DFT results

ruthenium interfacial diffusion at the coincidence-lattice interface of Rh(111) against O-terminated SiO2 α-quartz (0001) (13:4 coincidence cell, rotation angle 13.9°, SiO2 strained by -1.5% and -1.5%) was studied in DFT (r2SCAN) (remark: this method missed its lab check; an idealized interface; not relaxed in its magnetic state), where its solute segregation energy from the preferred site in bulk rhodium (negative for binding) equals -0.24 eV.
Within HISS, interstitial C near the interface of amorphous HfO2 on amorphous In3GaZn2O8 (0.9 Å into the amorphous In3GaZn2O8 from interface 2, bonded to 3 O at charge +4, bonded to 1 In + 2 O at charge +2) (remark: one site in one model; one charge is only metastable; the glass itself may hold the carrier; includes a wider rearrangement of the stack; not converged with the cell's size; its depth differs with its charge; the same calculation in HSE06 missed its lab check) is found to have a +4/+2 trap level above the valence band edge of amorphous In3GaZn2O8 of 3.64 eV.
Within optB88-vdW//rev-vdW-DF2, AlH(CH3)Cl on Al-terminated Ni2Al3(10-11) (remark: the same calculation in rev-vdW-DF2 missed its lab check on binding energies) is found to have a harmonic Gibbs free energy of adsorption at 10 Pa and 200 °C of -1.00 eV, a harmonic Gibbs free energy of adsorption at 10 Pa and 300 °C of -0.74 eV and a harmonic Gibbs free energy of adsorption at 10 Pa and 400 °C of -0.47 eV.
Within r²SCAN molecular dynamics, the recoil ejection of Br from the surface of rearranged form of bare monoclinic HfO2(001), then modified (O replaced by 2 Br: 0.9 per nm²) (kick along the outward normal to the Br atom, which has 1 Br-Hf bond to the surface and is outermost, 1.06 nm² cell at 0 K, one trajectory after a recoil of 6.005 eV) (remark: the fragment may still share charge with the slab where its flight was stopped) is found to have an increase in potential energy at t = 14.9 fs of 0.68 eV, an increase in potential energy at t = 30.66 fs of 1.70 eV, an increase in potential energy at t = 45.26 fs of 2.45 eV, an increase in potential energy at t = 63.26 fs of 3.16 eV, an increase in potential energy at t = 84.26 fs of 3.76 eV and an increase in potential energy at t = 111.26 fs of 4.29 eV.
Within r²SCAN on HSE06 geometries, Cr on Al's site in α-Al2O3 (R-3c) (charge +1, spin 1, about C1 symmetry, nucleus: O with 1 Cr at 1.84 Å and 3 Al at 1.89 to 2.04 Å, 1.84 Å from the atom with the most spin) (remark: in a test radical the isotropic part was over 25% off the all-electron value) is found to have a ¹⁷O hyperfine coupling (A_xx + A_yy + A_zz)/3 of 1.75 MHz and an anisotropic ¹⁷O hyperfine coupling constant b (A∥ = a + 2b) of -3.58 MHz.
A freestanding (010) thin film (t = 4.71 nm) of ZrSi2 (Cmcm) (31 atomic planes, Si termination top and bottom, bulk-truncated d_12(Si–Zr) = 2.14 Å, 300 K, I ∥ [100]) was studied in DFT (r2SCAN) (remark: not checked against measurements), where its ballistic Landauer conductance per width equals 19.3 G₀/nm, its area-specific ballistic conductance G_bal/A equals 0.318 ×10¹⁵ S/m², its specific ballistic conductance (G/A) divided by its bulk value equals 0.959 and its conductivity relative to bulk at the same constant relaxation time equals 0.813.
Within r²SCAN+rVV10, the reaction PH3(g) → PH2* + H* (dissociative adsorption; PH2 goes to the Ga atom and H to the As atom) at two bonded surface atoms (bare Ga and bare As) on pristine GaAs(110) surface with −3.0% strain applied in the surface plane (in-plane supercell area 1.27 nm²) (remark: this method missed its lab check on barriers) is found to have an activation energy with respect to the adsorbed reactant of 1.47 eV, a ΔE_TS with reactants at infinite separation as reference of 0.67 eV and a reverse activation barrier E_a(rev) of 1.14 eV.
C on Si's site next to P on Si's site in 3C-SiC (F-43m) (3C polytype, charge +1, Cs symmetry, local vibrational mode: the highest of 6, mostly of atoms other than the defect's C and P, in a phonon gap) was studied in DFT (r2SCAN), where its fraction of the mode's kinetic energy on a C atom 1.67 Å from the defect C (smaller fraction of 2 such atoms) equals 0.03 and its fractional contribution of a nearby carbon atom to the kinetic energy of the mode (lesser of 2 such contributions) equals 0.02.
Within r²SCAN+rVV10, Ag on Mo's site in free-standing monolayer 2H-MoTe2 (remark: such values missed their lab check) is found to have a (+1/0) donor level above the valence band of 0.13 eV, a (+1/0) donor level below the conduction band of 1.05 eV, an ε(+1/0) − E_vac of -4.95 eV, a (0/−1) acceptor level above the valence band of 0.85 eV, a (0/−1) acceptor level below the conduction band of 0.32 eV and an ε(0/-1) − E_vac of -4.22 eV.
Within rev-vdW-DF2//r²SCAN+rVV10, the etch step (*O)3Si(OH) + H2O(g) → (*O)2Si(OH)2 + *OH (H2O breaking the Si-O back bond) on amorphous SiO2 with 1.4 free OH per nm² (at the Si that starts bonded to O at 1.62, O at 1.63, O at 1.65 and O at 1.66 Å, whose 1.66 Å bond breaks, 1.45 nm² cell) (remark: not checked against measurements; one patch of a glass that a learned potential made; one site of one small amorphous model; the surface is metastable, as it has a lower form) is found to have an adsorption energy ΔE_ads of the unreacted species (more negative = more strongly bound) of -0.70 eV and a ΔE_rxn from isolated reactants to product of -1.47 eV.
a-Ru24Mo36N40 (melt-quenched, frozen ions) was studied in PBEsol + Kubo-Greenwood (remark: the same calculation in r2SCAN missed its lab check on glasses; a learned potential made the glass), where its residual resistivity ρ_0 equals 191 micro-ohm cm.
Al(N(CH3)2)2(acac) adsorbed on Al/Cu-terminated η2-CuAl(001) (axes b < c < a) (acac: acetylacetonate) was studied in detailed balance with unit sticking on rev-vdW-DF2 (remark: this method missed its lab check on binding energies), where its base-10 logarithm of the desorption rate constant in s⁻¹ at 200 °C equals -11.4, its base-10 logarithm of the desorption rate constant in s⁻¹ at 300 °C equals -5.6 and its base-10 logarithm of the desorption rate constant in s⁻¹ at 400 °C equals -1.6.
Ge_Ru in RuTi (Pm-3m) was studied in RPBE on r²SCAN geometries (remark: not checked against measurements), where its solution energy of Ge relative to bulk Ge and bulk Ru equals 1.18 eV.
An O atom (bonded to 4 In at 2.13 to 2.40 Å) (the higher in coupling of 2 such) in amorphous In-Zn-O with In:Zn = 5:1 (melt-quench model no. 5, without defects) was studied in DFT (r2SCAN) (remark: such values missed their lab check; a learned potential made the glass), where its ¹⁷O quadrupolar coupling constant C_Q equals 3.59 MHz and its quadrupolar asymmetry parameter η_Q equals 0.35.
the reaction Ru(CH2CHCHCH2)(PhEt)* → Ru(CH2CHCHCH2)* + PhEt* on Ru(0001) precovered with 5.0 O per nm² (1.59 nm² cell, PhEt: ethylbenzene) was studied in RPBE//rev-vdW-DF2 (remark: a pose with a barely broken bond is lower; an adsorbed state may be short-lived; the reactant is unbound in this method, so this means little), where its energy barrier for the surface reaction from the adsorbed initial state equals 0.06 eV.
Within RPBE on rescaled PBEsol geometries, a freestanding (0001) thin film (t = 0.79 nm) of Co (P6_3/mmc) (4-atomic-layer slab, ordered N adsorption on the top side at a coverage of 9.6 × 10¹⁴ atoms/cm²) (remark: a lower magnetic state may have been missed) is found to have a maximum atomic magnetic moment of 1.76 μ_B, a minimum atomic magnetic moment m_min (negative when opposite to the largest moment) of -0.04 μ_B and a net total of the atom-resolved magnetic moments (9-atom cell) of 12.10 μ_B.